Calculated properties

Calculations on BiU2O2 (#139) with r2SCAN yield a cohesive energy of 6.22 eV/atom, a states at Fermi level of 0.68 per eV per atom, an unenhanced Sommerfeld coefficient of 8.00 mJ/(mol K²) and a density of 11.66 g/cm³.